Simulation summary

| Formula | Symmetry | Method | Mean atomic volume [Å3/atom] |
|---|---|---|---|
| Zr2Sb2H | P-4m2 | r²SCAN+rVV10 | 19 |
| Mg2HgZnS4 | I-42m | r2SCAN | 23 |